Calculated properties

rev-vdW-DF2//r²SCAN+rVV10 gives the etch step (*Ge)GeF3 + F2(g) → *GeF + GeF4(g) (F2 breaking the last Ge-Ge back bond; once the site has reacted with 2 F2) on (100)-(2×1) Si$_{0.5}$Ge$_{0.5}$ with one F on each dimer atom (surface area of 1.22 nm² per cell) (remark: not checked against measurements; one random arrangement of the alloy) a reaction energy (from the separated reactants to the separated products) of -5.06 eV.
PBEsol ΔSCF on r²SCAN+rVV10 geometries gives a Si atom (bonded to 4 Cl, and to O of the surface) of intact adsorbed SiCl4 on hydroxylated anatase TiO$_2$ (001) facet with 4.7 singly coordinated OH groups per nm² (adsorbed at a surface density of 0.78 × 10¹⁴ per cm²) (remark: its lab check passed, but had no case like this; the real surface's full reconstruction is left out) a core-level Si 2p3/2 binding energy (from the vacuum level of the adsorbate-free surface, calibrated to one measured line) of 108.49 eV.
PBEsol on r²SCAN geometries predicts that interstitial Ca in Si-rich a-SiN:H (13 at.% H) (E$_F$ − E$_{VBM}$ = E$_g$/2) (remark: not checked against measurements; the glass is a bond-switching model; no lower charge was tried) has a most stable charge state of 0.00 e.
ωB97M-V/SMD//B3LYP-D4 gives the aqueous cleavage of the Ge-Ge bond of GeH2-Ge on an edge of a ten-atom cage cut from germanium and capped with H, as on a (100) face (a cluster model of germanium) by HF2⁻ (3 further explicit waters, etchant at 1 mol/L, direct path with no adduct) (remark: this method missed its lab check; rough, as its top isn't a saddle; ωB97M-V's barriers for Ge and SiGe are far above those from measured etch rates) a Gibbs energy barrier at 25 °C (largest rise from the reactants or any minimum reached first) of 139.0 kJ/mol, a log10 of the Eyring rate per bond in s⁻¹ (25 °C, 1 mol/L of etchant) of -11.6 and a log10 of the second-order Eyring rate constant per bond in L mol⁻¹ s⁻¹ (25 °C, dilute limit) of -11.6.
r²SCAN+rVV10 gives a (110) superlattice of perovskite SrTiO3 and SrZrO3 (3 and 1 cation planes in turn, stress-free, space group P21) (remark: not checked against measurements) a share of O in the valence band edge of 0.98, a share of Ti in the conduction band edge of 0.87 and a share of Zr in the conduction band edge of 0.06.
DD-PBE0 on HSE06 geometries predicts that Cl on O's site next to Li on Ga's site in β-Ga2O3 (C2/m) (charge 0, spin 1/2, on the Ga site with 4 O at a mean 1.84 Å and the O site with 3 Ga at a mean 1.91 Å, about C1 symmetry, nucleus: Ga with 4 O at 1.83 to 1.86 Å, 3.28 Å from the atom with the most spin) has a net spin on the atom (in its Voronoi cell) of -0.002 electrons.
r²SCAN on HSE06 geometries predicts that the $\mathrm{Ag_{Zn}}$-$\mathrm{Vac_{Zn}}$ associate in B4 zinc oxide (charge 0, spin 1/2, about Cs symmetry, nucleus: Ag with 4 O at 1.89 to 2.29 Å, part of the defect, 4.58 Å from the atom with the most spin) has a net spin on the atom (in its Voronoi cell) of 0.000 electrons.
r²SCAN+rVV10 predicts that a short-circuited Pt(111)/wurtzite AlN(0001)/Pt(111) capacitor (8 cation planes thick, fcc Pt strained to fit the film, abrupt single-domain model, with 1/3 N removed and 1/3 O added for each outermost cation at its top interface, polarized away from the top interface, planes counted from the interface that the polarization points away from) (remark: not checked against measurements; an electrode reconstructed) has a density of states at the Fermi level in cation plane 7 of 0.0049 per eV per cation and a density of states at the Fermi level in cation plane 8 of 0.010 per eV per cation.